Mo2IrNiSi2 (molybdenum iridium nickel silicide) (space group No. 216) by TPSS → density of states within about 0.4 eV of the Fermi level 0.952 states/eV per atom
intermetallic TaPd (space group No. 221) by LDA+SOC → density of states within about 0.2 eV of the Fermi level 1.229 states/eV per atom, mean Fermi velocity 4.017 10⁵ m/s, energy relative to the P4/nmm structure 348.3 meV/atom
Sr8TiRuO12 (strontium titanium ruthenium oxide) (space group No. 148) by HSE06 → largest spin moment on one atom 1.574 μB
FrK2Ag3Sb2 (space group R-3m) by PBEsol → volume 32 Å³/atom
C10H6O6 (space group No. 15), 1.5 GPa by HSE06+D3 → calculated smallest direct gap 3.337 eV
Zn2LaBiO6 (space group R-3), +3.6% shear strain between [11-20] and [1-100] by PBEsol → energy relative to the unstrained cell 3.238 meV/atom, shear stress 2.030 GPa
V2Ta2Mo3 (space group C2/m) by PET-MAD-S 1.6 (machine-learned potential) → lowest optical phonon at the zone centre (negative if imaginary) 122.0 cm⁻¹
intermetallic RhPt5Al4 (space group No. 123) by r²SCAN → volume 14 Å³/atom
Fe6Co (space group R-3m), at 3 GPa by HSEsol → magnetic moment 2.6 μB/atom
tetragonal perovskite SrHfO3, ε_[110] = -1.5%, uniaxial by HSE06 → mean transverse strain 0.265 %
As2Se3, ultrathin sheet, biaxial strain ε_∥ = +2.4% by r²SCAN → mean distance to the nearest neighbour 2.477 Å, height between the outermost atoms 5.747 Å, shortest distance from Se to its first shell of neighbours 2.389 Å, longest distance from Se to its first shell of neighbours 2.863 Å
RbMnTe2 (rubidium manganese telluride) (space group No. 119) by SCAN+rVV10 → formation energy -0.7 eV/atom